According to HSE06 hybrid DFT, BiCuO2 (No. 194) has a calculated bandgap of 1.54 eV.
At the DFT (PBEsol) level, Zr2CrN (R-3m) shows a compression modulus of 134 GPa.
According to DFT (PBEsol), Ga3Al2As3P2 (Cm) (+2.25% shear strain between [001] and [010]) has an energy relative to the unstrained structure of 1.958 meV/atom and a τ of 1.285 GPa.
According to r2SCAN meta-GGA, Pt2Cu2Al (I4/mmm) has a compression modulus of 196 GPa.